DFT results

formula & case & functional & remark & core-hole screening contribution to the Zn 2p3/2 BE shift relative to the substrate signal [eV] \\
\hline
hydroxylated wurtzite ZnO(0001) with a bridging OH density of 5.6 × 10¹⁴ cm⁻² & surface Zn atom (bonded to 4 O; 1.3 Å below the adsorbate-free surface's top heavy atom; Zn-O 1.93 to 2.02 Å) beside reacted SiH4 (split into SiH3 (on O) and H (on Zn)), coverage 0.92 per nm² & r2SCAN ΔSCF on r2SCAN+rVV10 geometries & its lab check passed, but had no case like this; the slab has an unscreened polarization field; other products may be lower & 0.19 \\